When Mg₁₇GaAl₁₁ (space group Cm) is calculated with DFT-r2SCAN, the electrons per atom (filled shells, Ga 4s) is 1.4, the band centre from the Fermi level (filled shells, Ga 4s) is -6.41 eV, the electrons per atom (filled shells, Ga 4p) is 3.1, the band centre from the Fermi level (filled shells, Ga 4p) is -3.25 eV, the electrons per atom (filled shells, Al 3p) is 3.0 and the band centre from the Fermi level (filled shells, Al 3p) is -3.24 eV. When NaEuGa₄ (space group P6̄m2) is calculated with DFT-r2SCAN, the energy of formation is -0.43 eV per atom. When Cd₂ZnS₃ (space group Imm2) is calculated with r2SCAN with spin–orbit coupling, the r2SCAN gap with the coupling is 1.76 eV. When YRuIn₃ (space group Pm3̄m) is calculated with DFT-r2SCAN, the electrons per atom (filled shells, Y 4d) is 2.3, the band centre from the Fermi level (filled shells, Y 4d) is -2.36 eV, the electrons per atom (filled shells, Ru 4d) is 7.5, the band centre from the Fermi level (filled shells, Ru 4d) is -1.69 eV, the electrons per atom (filled shells, In 5s) is 1.0 and the band centre from the Fermi level (filled shells, In 5s) is -5.98 eV.